DFT results

## hydroxylated monoclinic HfO2(-111), with 2.3 terminal OH and 2.3 bridging OH per nm², reaction O-HfCl3* + OH → O-HfCl2(OH)* + Cl (ligand's substitution by a radical; following O-H* + HfCl4 → O-HfCl3* + HCl; the grafted Hf is bonded to two O and one OH of the surface), 1.31 nm² cell
ωB97M-V//r2SCAN+rVV10 results
remark: not checked against measurements
E(separated products) − E(separated reactants): -0.89 eV

## corundum (Al2O3), missing O atom (V_{O}), spin magnetic moments of 1 and 0 μB in charge states -1 and -2, respectively
HISS + one-dimensional multiphonon theory with HSE06 coupling results
remark: one charge is never the lowest (negative U); such values missed their lab check badly, and real capture can be far faster
direct MPE electron capture cross section at 300 K (initial charge -1): 1.2e-19 cm²